CsRbC2 (Pnma, orthorhombic); r2SCAN shifted to the HSE06 gap; long-wavelength index of refraction 1.70; electronic part of the relative permittivity (εel) 2.90; refractive index n (λ = 589 nm) 1.74; zero-frequency electronic birefringence Δn(0) 0.145; double refraction for 589 nm light 0.163; Abbe number (νd) 27
Ba2RuF8 (C2/m, monoclinic); r2SCAN shifted to the HSE06 gap; long-wavelength index of refraction 1.54; electronic part of the relative permittivity (εel) 2.37; refractive index n (λ = 589 nm) 1.55; zero-frequency electronic birefringence Δn(0) 0.059; double refraction for 589 nm light 0.064; Abbe number (νd) 53
Li2PrTbO2Se2 (P4mm, tetragonal); r2SCAN shifted to the HSE06 gap; long-wavelength index of refraction 2.25; electronic part of the relative permittivity (εel) 5.06; refractive index n (λ = 589 nm) 2.34; zero-frequency electronic birefringence Δn(0) 0.090; double refraction for 589 nm light 0.104; Abbe number (νd) 19
NdP3O9·3H2O (P-6, hexagonal); r2SCAN shifted to the HSE06 gap; long-wavelength index of refraction 1.58; electronic part of the relative permittivity (εel) 2.49; refractive index n (λ = 589 nm) 1.59; zero-frequency electronic birefringence Δn(0) 0.051; double refraction for 589 nm light 0.053; Abbe number (νd) 80
SrSn2Br6·5H2O (C2/c, monoclinic); r2SCAN+rVV10 shifted to the HSE06 gap; long-wavelength index of refraction 1.97; electronic part of the relative permittivity (εel) 3.88; refractive index n (λ = 589 nm) 2.05; zero-frequency electronic birefringence Δn(0) 0.046; double refraction for 589 nm light 0.049; Abbe number (νd) 17
Cs2RhOCl5 (Cmcm, orthorhombic); r2SCAN+rVV10 shifted to the HSE06 gap; long-wavelength index of refraction 1.97; electronic part of the relative permittivity (εel) 3.87; refractive index n (λ = 589 nm) 2.09; zero-frequency electronic birefringence Δn(0) 0.074; double refraction for 589 nm light 0.140; photon energy hν at the 1 per micron onset of direct absorption 2.75 eV
C4H6O7Sr (P21); r2SCAN+rVV10 shifted to the HSE06 gap; long-wavelength index of refraction 1.58; electronic part of the relative permittivity (εel) 2.50; refractive index n (λ = 589 nm) 1.59; zero-frequency electronic birefringence Δn(0) 0.016; double refraction for 589 nm light 0.016; Abbe number (νd) 65
RbHf2(PO4)3 (R-3c, rhombohedral); r2SCAN shifted to the HSE06 gap; long-wavelength index of refraction 1.64; electronic part of the relative permittivity (εel) 2.70; refractive index n (λ = 589 nm) 1.66; zero-frequency electronic birefringence Δn(0) 0.021; double refraction for 589 nm light 0.022; Abbe number (νd) 60
NaSnSbTe3 (P3m1); r2SCAN+rVV10 shifted to the HSE06 gap; long-wavelength index of refraction 4.64; electronic part of the relative permittivity (εel) 21.5; refractive index n (λ = 589 nm) 5.73; zero-frequency electronic birefringence Δn(0) 0.576; double refraction for 589 nm light 0.146; photon energy hν at the 1 per micron onset of direct absorption 0.95 eV
C6H4N8O3 (C2/c); r2SCAN+rVV10 shifted to the HSE06 gap; long-wavelength index of refraction 1.81; electronic part of the relative permittivity (εel) 3.28; refractive index n (λ = 589 nm) 1.87; zero-frequency electronic birefringence Δn(0) 0.525; double refraction for 589 nm light 0.598; Abbe number (νd) 17
beta-Ca2SiO4; r2SCAN shifted to the HSE06 gap; long-wavelength index of refraction 1.73; electronic part of the relative permittivity (εel) 2.99; refractive index n (λ = 589 nm) 1.75; zero-frequency electronic birefringence Δn(0) 0.019; double refraction for 589 nm light 0.020; Abbe number (νd) 60; vs lab value: refractive index 1.715 (β (larnite), at 589 nm), size of the birefringence 0.016 (β)
CaBiO2Br (P21/m, monoclinic); r2SCAN shifted to the HSE06 gap; long-wavelength index of refraction 2.01; electronic part of the relative permittivity (εel) 4.02; refractive index n (λ = 589 nm) 2.06; zero-frequency electronic birefringence Δn(0) 0.098; double refraction for 589 nm light 0.109; Abbe number (νd) 25